- orthorhombic Ca$_3$Ti$_2$O$_7$(110) covered by orthorhombic MgTi$_2$O$_5$(110): r²SCAN+rVV10 with HSE06 band edges valence band step from the substrate to the film 0.25 eV, conduction band step from the substrate to the film 0.67 eV
- Cmcm ScSi(001) on Pmc21 AlGaN2(010) [wurtzite (10-10)]: r²SCAN+rVV10 with HSE06 band edges (remark: this method failed a lab check: a barrier's change between two metals on one substrate) n-type Schottky barrier height 1.65 eV, p-type Schottky barrier height 2.74 eV
- Ni2Si on Si(110), with segregated Hf: r²SCAN with HSE06 band edges (remark: this method failed its lab check) n-type Schottky barrier height 0.48 eV, p-type Schottky barrier height 0.64 eV
- I-42d ZnCN2(110) on Pnma YCuS2(100): r²SCAN+rVV10 W$_{sep}$ 0.90 J/m², closest atomic contact across the interface 2.31 angstrom, interfacial dipole energy 0.19 eV
- Mo2S3 on 3C-SiC(110): r²SCAN with HSE06 band edges (remark: this method failed its lab check) n-type Schottky barrier height 0.21 eV, p-type Schottky barrier height 2.01 eV
- ZrNi$_2$Ga/CdSe(000$\bar{1}$) stack: r²SCAN with HSE06 band edges (remark: this method failed its lab check) n-type Schottky barrier height 0.41 eV, p-type Schottky barrier height 1.00 eV
- cubic FeCo(110)/orthorhombic LaInO$_3$(100) interface: r²SCAN+rVV10 with HSE06 band edges (remark: this method failed a lab check: a barrier's change between two metals on one substrate) n-type Schottky barrier height 1.51 eV, p-type Schottky barrier height 2.84 eV
- monolayer h-BN on Au(110): r²SCAN+rVV10 work of separation without relaxation 0.448 J/m², equilibrium interlayer distance d$_{eq}$ 3.028 angstrom, WF of the contact 5.025 eV, E$_{vac}$(with sheet) − E$_{vac}$(without sheet) -0.866 eV
- crystalline Nb$_3$YC$_4$–a-HfSiO$_4$ interface: r²SCAN (remark: a learned potential made the glass; this method failed its lab check) effective gate work function φ$_m$,eff 4.187 eV
- a-SrTiO$_3$ on a GaN substrate: r²SCAN with hybrid band edges (remark: a learned potential made the glass; this method failed a lab check: barrier for electrons) conduction-edge offset (insulator minus the semiconductor) 1.774 eV; vs measured: the interface of GaN with SrTiO3: conduction band offset 0.2 eV (GaN's edge is the higher, MBE film, XPS)
- tetragonal InGaP$_2$(112) [zincblende (110)] covered by orthorhombic ZnGeN$_2$(010): r²SCAN+rVV10 with HSE06 band edges valence band step from the substrate to the film -1.31 eV, conduction band step from the substrate to the film 0.17 eV
- Li$_2$SiO$_3$(100) (lithium metasilicate type) covered by Au(111): r²SCAN+rVV10 with HSE06 band edges n-type Schottky barrier height 4.40 eV
- cubic GaAs(111)A covered by cubic GaP(111)B, coincidence cell 3: HSE (remark: not checked against measurements) valence band step from the substrate to the film -0.52 eV, conduction band step from the substrate to the film 0.36 eV
- a-Y$_{0.8}$Mg$_{0.2}$O$_{1.4}$ on a 4H-SiC substrate: r²SCAN (remark: a learned potential made the glass) dielectric film density 4.769 g/cm^3, insulator's high-frequency relative permittivity ε$_∞$ 3.716
- Fm-3m ZrO2(110), distorted by relaxation, on Pm-3m RuAl(110): r²SCAN+rVV10 (remark: it rests on a soft mode; an idealized interface; this method failed its lab check) inverse interface capacitance (electronic and ionic response) 0.8 m²/F, excess equivalent oxide thickness Δt$_{eq}$ with ions relaxed in the field 0.3 angstrom
- P-31m Ta2N(10-10) on P-31m BaSb2O6(10-11): r²SCAN+rVV10 (remark: this method failed a lab check: work of separation) W$_{sep}$ 3.49 J/m²